## cubic PbVO3 (Pm-3m), on the lattice of BaVO3
LDA+U results
average DOS within approximately ±0.2 eV of the Fermi level: 0.322 states/eV per atom
near-EF spin polarization: 100 %
highest spin magnetic moment among all atomic sites: 1.164 μB

## La₂PtAs₂ (P6₃/mmc), (0001) biaxial strain, ε = +3%
r²SCAN results
average DOS within approximately ±0.2 eV of the Fermi level: 0.053 states/eV per atom
energy relative to the unstrained structure: 26.10 meV atom⁻¹
mean in-plane normal stress in the tension-positive convention: 5.334 GPa

## CsAg2Br3 (Cmcm)
SevenNet-0 (machine-learned potential) results
formation energy from the elements: -0.96 eV atom⁻¹

## Al₆Se₅S (P3m1), (0001) biaxial strain, ε = +1.5%
LDA results
effective mass of electrons: 0.48 m_0